Simulation summary

olivine-type BeAl₂O₄ (r2SCAN-optimized structure) was studied in CAM-B3LYP, where its calculated band-gap energy equals 11.8 eV. Experiment gives it a band gap of 9.0 eV (chrysoberyl, single crystal).